Calculated properties

Task: estimate the BEEF-vdW on rescaled rev-vdW-DF2 geometries result for Co/Si-terminated CoSi$_{2}$(110) with one Co atom 3.8 Å below the surface replaced by Al (remark: the same calculation in rev-vdW-DF2 missed its lab check on pure metals).
Answer: Al_Co defect formation energy (μ_Al from solid Al, μ_Co from ferromagnetic bulk Co) 2.24 eV

Task: estimate the r2SCAN+rVV10 on rescaled rev-vdW-DF2 geometries result for a single As-for-Si substitution in the top atomic layer of the Si-terminated (112) facet of tetragonal-phase MoSi$_{2}$ (remark: the same calculation in rev-vdW-DF2 missed its lab check on pure metals).
Answer: ΔE for host + AsH$_{3}$(g) → host with As in place of one Si + 3/2 H$_{2}$(g) + Si(s) -1.22 eV and E$_{segr}$ from a like site at 4.4 Å depth to this site (negative if exothermic) -1.26 eV

Task: estimate the BEEF-vdW on rescaled rev-vdW-DF2 geometries result for Ta_Al in IrAl(110) (top surface layer, Al/Ir-terminated) (remark: the same calculation in rev-vdW-DF2 missed its lab check on pure metals).
Answer: substitution energy E$_{sub}$ (Ta on the Al site, elemental solid reference states) 0.83 eV and E$_{segr}$ from a like site at 4.4 Å depth to this site (negative if exothermic) -0.49 eV

Q: What does rev-vdW-DF2 give for Sn in place of one Rh atom 0.5 Å below the Si-terminated MnP-type RhSi(011) surface (axes b < a < c, Sn relaxes off the site) (remark: this method missed its lab check on pure metals)?
A: The ΔE$_{sub}$ for host + α-Sn(s) → Sn-substituted host + Rh(s) is 1.14 eV.

Task: estimate the rev-vdW-DF2 result for N substituting for one Rh atom at a depth of 4.3 Å in Rh(111) (N moves off-site on relaxation) (remark: this method missed its lab check on pure metals).
Answer: ΔE for host + NH$_{3}$(g) → host with N in place of one Rh + 3/2 H$_{2}$(g) + Rh(s) 3.71 eV

Q: What does rev-vdW-DF2 give for Ge in place of one Si atom in the top plane of the Si-terminated NiSi2(111) surface (remark: this method missed its lab check on pure metals)?
A: The substitution energy E$_{sub}$ (Ge on the Si site, elemental solid reference states) is -0.15 eV and the E$_{segr}$ from a like site at 4.6 Å depth to this site (negative if exothermic) is -0.58 eV.

Q: What does RPBE on rescaled rev-vdW-DF2 geometries give for Hf in place of one Al atom 5.4 Å below the Al-terminated Al3Ti(110) surface (remark: the same calculation in rev-vdW-DF2 missed its lab check on pure metals)?
A: The substitution energy E$_{sub}$ (Hf on the Al site, elemental solid reference states) is 1.12 eV.

Q: What does rev-vdW-DF2 give for O in place of one Ti atom 4.5 Å below the Si-terminated C49-TiSi2(021) surface (axes a < c < b, O relaxes off the site) (remark: this method missed its lab check on pure metals; the real surface would probably be partly covered by its own adatoms)?
A: The energy to replace one titanium atom with oxygen, using gaseous H$_{2}$O minus H$_{2}$ as the source and solid titanium as the sink is 3.30 eV.

Task: estimate the BEEF-vdW on rescaled rev-vdW-DF2 geometries result for gallium replacing one host atom in the outermost plane of the palladium (111) surface (remark: the same calculation in rev-vdW-DF2 missed its lab check on pure metals).
Answer: ΔE for host + GaH$_{3}$(g) → host with Ga in place of one Pd + 3/2 H$_{2}$(g) + Pd(s) -3.51 eV and E$_{segr}$ from a like site at 4.5 Å depth to this site (negative if exothermic) -0.09 eV

Q: What does r2SCAN+rVV10 on rescaled rev-vdW-DF2 geometries give for Co/Si-terminated CoSi(100) with one Si atom 3.0 Å below the surface replaced by Ta (remark: the same calculation in rev-vdW-DF2 missed its lab check on pure metals; the slab may have a lower magnetic state; the clean slab may be magnetic)?
A: The substitution energy E$_{sub}$ (Ta on the Si site, elemental solid reference states) is 1.38 eV.

Q: What does rev-vdW-DF2 give for substitutional W at a lattice site 0.7 Å below the stepped Mo(321) surface (remark: this method missed its lab check on pure metals)?
A: The substitution energy E$_{sub}$ (W on the Mo site, elemental solid reference states) is 0.16 eV and the E$_{segr}$ from a like site at 4.0 Å depth to this site (negative if exothermic) is 0.15 eV.

Q: What does rev-vdW-DF2 give for S substituting for one Si atom in the top layer of the Ni/Si-terminated NiSi(111) surface (indices refer to a cell with b < a < c) (remark: this method missed its lab check on pure metals)?
A: The energy to replace one silicon atom with sulfur, using gaseous H$_{2}$S minus H$_{2}$ as the source and solid silicon as the sink is -0.72 eV and the E$_{segr}$ from a like site at 4.9 Å depth to this site (negative if exothermic) is -1.54 eV.

Q: What does rev-vdW-DF2 give for Al/Ni-terminated NiAl(110) with one Ni atom 0.2 Å below the surface replaced by Hf (remark: this method missed its lab check on pure metals; run without spin, though it may be magnetic)?
A: The Hf_Ni defect formation energy (μ_Hf from solid Hf, μ_Ni from ferromagnetic bulk Ni) is 1.36 eV and the E$_{segr}$ from a like site at 4.2 Å depth to this site (negative if exothermic) is -1.12 eV.

Task: estimate the rev-vdW-DF2 result for Al/Rh-terminated RhAl(110) with one Al atom 2.2 Å below the surface replaced by Zn (remark: this method missed its lab check on pure metals).
Answer: substitution energy E$_{sub}$ (Zn on the Al site, elemental solid reference states) 1.27 eV and E$_{segr}$ from a like site at 4.3 Å depth to this site (negative if exothermic) 0.15 eV

Q: What does BEEF-vdW on rescaled rev-vdW-DF2 geometries give for N in place of one Si atom 1.9 Å below the Si-terminated TaSi2(10-12) surface (N relaxes off the site) (remark: the same calculation in rev-vdW-DF2 missed its lab check on pure metals)?
A: The ΔE for host + NH$_{3}$(g) → host with N in place of one Si + 3/2 H$_{2}$(g) + Si(s) is 2.26 eV and the E$_{segr}$ from a like site at 4.2 Å depth to this site (negative if exothermic) is -0.95 eV.

Q: What does r2SCAN+rVV10 on rescaled rev-vdW-DF2 geometries give for P in place of one Ir atom 3.8 Å below the Ir(100) surface (remark: the same calculation in rev-vdW-DF2 missed its lab check on pure metals; the real surface reconstructs, unlike this one)?
A: The ΔE for host + PH$_{3}$(g) → host with P in place of one Ir + 3/2 H$_{2}$(g) + Ir(s) is 1.36 eV.